First-principles data

Crystal & Symmetry & Case & Theory & Result \\
\hline
Cu & Fm-3m & substrate-free layer, 0.41 nm thick, parallel to the (111) plane, 2 atomic layers & r2SCAN meta-GGA & relaxed interlayer distance between layers 1 and 2 from the top 2.057 Å \\
NiSi & Pnma & free-standing 0.67 nm thick (010) film, 4 atomic layers, with 3.5 H atoms/nm² adsorbed in an ordered layer on the top face & r2SCAN meta-GGA & relaxed interlayer distance between layers 1 and 2 from the top 1.524 Å; relaxed interlayer distance between layers 2 and 3 from the top 1.662 Å; relaxed interlayer distance between layers 3 and 4 from the top 1.574 Å \\
TiSi2 & Fddd & free-standing 1.7 nm thick (001) film, with a the shortest axis and c the longest, 8 atomic layers & r2SCAN meta-GGA & relaxed interlayer distance between layers 1 and 2 from the top 2.121 Å; relaxed interlayer distance between layers 2 and 3 from the top 2.143 Å; relaxed interlayer distance between layers 3 and 4 from the top 2.121 Å \\
Ir & Fm-3m & free-standing 0.96 nm thick (100) film, 5 atomic layers & r2SCAN meta-GGA & relaxed interlayer distance between layers 1 and 2 from the top 1.810 Å; relaxed interlayer distance between layers 2 and 3 from the top 1.949 Å; relaxed interlayer distance between layers 3 and 4 from the top 1.949 Å \\
Co & Fm-3m & free-standing 0.8 nm thick (111) film, 4 atomic layers & DFT (PBEsol) & relaxed interlayer distance between layers 1 and 2 from the top 1.927 Å; relaxed interlayer distance between layers 2 and 3 from the top 2.057 Å; relaxed interlayer distance between layers 3 and 4 from the top 1.927 Å \\
CoSi2 (cobalt silicide) & Fm-3m & substrate-free layer, 1.23 nm thick, parallel to the (111) plane, 12 atomic layers, both faces Si-terminated and cut 0.77 Å above the next Co layer, with 8.2 H atoms/nm² adsorbed in an ordered layer on the top face & r2SCAN meta-GGA & relaxed interlayer distance between layers 1 and 2 from the top 0.466 Å; relaxed interlayer distance between layers 2 and 3 from the top 0.892 Å; relaxed interlayer distance between layers 3 and 4 from the top 1.504 Å \\
PtAl intermetallic & P213 & substrate-free layer, 0.73 nm thick, parallel to the (100) plane, 6 atomic layers, both faces Al/Pt-terminated and cut 0.92 Å above the next Al/Pt layer & r2SCAN meta-GGA & relaxed interlayer distance between layers 1 and 2 from the top 0.704 Å; relaxed interlayer distance between layers 2 and 3 from the top 1.655 Å; relaxed interlayer distance between layers 3 and 4 from the top 0.793 Å \\
Pd2Si (palladium silicide) & P-62m & substrate-free layer, 0.65 nm thick, parallel to the (11-20) plane, 10 atomic layers, unlike faces with the top one Pd-terminated and cut 0.44 Å above the next Pd layer & r2SCAN meta-GGA & relaxed interlayer distance between layers 1 and 2 from the top 0.659 Å; relaxed interlayer distance between layers 2 and 3 from the top 0.365 Å; relaxed interlayer distance between layers 3 and 4 from the top 0.543 Å \\